When an O atom (bonded to 1 In, 1 Ga and 2 Zn at 1.93 to 2.15 Å) in amorphous In-Ga-Zn oxide (In:Ga:Zn = 1:1:2) (defect-free, quenched sample 6) is calculated with r2SCAN (remark: such values missed their lab check; a learned potential made the glass), the quadrupole coupling C_Q of ¹⁷O is -2.47 MHz and the field-gradient asymmetry η is 0.40. When beryllium atom replacing tin in a free-standing 1T-SnS2 monolayer is calculated with rev-vdW-DF2, the most stable charge with Fermi level in mid gap is 0.00 e. We ran r²SCAN+rVV10 on Pd_6/(2×2)-O/Ru(0001) (θ_O = 0.25 ML, O at hcp sites) (most stable structure located, not reacted with the substrate) (remark: this method missed its lab check; a larger cell may hold a lower, longer shape; rests on an intact structure that is metastable against reacting with the surface; the slab's magnetism may be an artefact) and found that its binding energy per atom against isolated adatoms (positive if bound) is 0.23 eV, its energy to detach one atom as an isolated adatom is 0.20 eV, its binding energy per atom against free atoms (positive if bound) is 3.92 eV, its energy to split into adsorbed clusters of 4 and 2 atoms is 0.54 eV and its energy to split into adsorbed clusters of 3 and 3 atoms is 0.38 eV. When CH4 on hydroxylated anatase TiO2(001) with 4.7 terminal OH per nm² (associative (non-dissociative) adsorption at 0.78 nm⁻²) is calculated with rev-vdW-DF2//r²SCAN+rVV10 (remark: not checked against measurements; the real surface's reconstruction is left out), the adsorption energy (negative if bound) is -0.15 eV. We ran a mean-field microkinetic model on RPBE//rev-vdW-DF2 (worse than guessing on published processes) on thermal ALD of Mo on Mo(110) using MoO2(acac)2 followed by CH3OH (doses: 10 Pa for 2 s then 100 Pa for 10 s, with 5 s purges, acac: acetylacetonate) (remark: this model missed its lab check; the model has no sink for the precursor's carbon, so any that stays limits growth; no growth of Mo, with solid C favoured; that may be false, as this functional puts deposition too far uphill) and found that its net Mo growth per cycle (100 °C) is 0.00 atoms/nm² and its net Mo growth per cycle (200 °C) is 0.00 atoms/nm². We ran r2SCAN on an O atom (bonded to 2 In and 1 Ga at 1.91 to 2.10 Å) in amorphous In-Ga-Zn oxide (In:Ga:Zn = 1:2:1) (defect-free, quenched sample 2) (remark: such values missed their lab check; a learned potential made the glass) and found that its quadrupole coupling C_Q of ¹⁷O is 4.97 MHz and its field-gradient asymmetry η is 0.51. When the gas-phase reaction Ge(NEt2)4 → GeH(NEt2)3 + EtN=CHMe is calculated with transition-state theory on PBE0-D3(BJ) (remark: not checked against measurements), the log10 of the high-pressure rate constant in s⁻¹ (200 °C) is -18.2, the log10 of the high-pressure rate constant in s⁻¹ (300 °C) is -12.6 and the log10 of the high-pressure rate constant in s⁻¹ (400 °C) is -8.8. When H2 adsorbed on bare amorphous InGaZnO4 (coverage 0.86 per nm², intact) is calculated with r²SCAN+rVV10 (remark: one small patch, and a learned potential made the glass), the net Bader charge on the adsorbate is 0.03 e and the vacuum level shift on adsorption is -0.18 eV.